Simulation summary

According to DFT-PBE, the (11-20) LiAlS2 surface (No. 160) (d_slab = 5.7 Å) has a theoretical energy band gap of 2.05 eV.

At the DFT (r2SCAN) level, the (11-20) InBP2 surface (No. 160) (d_slab = 5.4 Å) shows a theoretical energy band gap of 0.24 eV.

According to LAK, Li4GeO4 (No. 63) has a theoretical energy band gap of 4.98 eV.

According to hybrid DFT (HSE06), the (11-20) Li2SnN2 surface (No. 164) (d_slab = 9.8 Å) has a theoretical energy band gap of 1.89 eV.

According to r2SCAN+rVV10, the (11-20) ordered AlP0.5Sb0.5 surface (No. 160) (d_slab = 10.3 Å) has a theoretical energy band gap of 0.60 eV.

At the hybrid DFT (HSE06) level, a nanosheet of ordered In0.75Ga0.25Se0.375S0.625 shows a theoretical energy band gap of 2.84 eV.

According to RPBE, the (100) surface of Ga3NAs2 (I-4m2) (5.7 Å film) has a theoretical energy band gap of 0.00 eV.

At the HSE06@PBE level, the (11-20) surface of Al2BAs3 (P3m1) (9.5 Å film) shows a theoretical energy band gap of 1.14 eV.

According to DFT-PBE, the (110) TiNiCu surface (No. 107) (d_slab = 4.4 Å) has a theoretical energy band gap of 0.00 eV.

According to PBE+D3, the (110) InSb surface (d_slab = 7.0 Å) has a theoretical energy band gap of 0.36 eV. In experiments on bulk InSb (ZnS type, F-43m), the band gap is 0.17 eV (298 K).

According to DFT (r2SCAN), Cd3SSeTe (No. 44) has a theoretical energy band gap of 0.88 eV.

At the HSEsol level, the (001) CdO surface (No. 136) (d_slab = 7.2 Å) shows a theoretical energy band gap of 1.76 eV. As measured, bulk CdO (phase not stated) has a band gap of 0.84 eV (low-temperature data where available).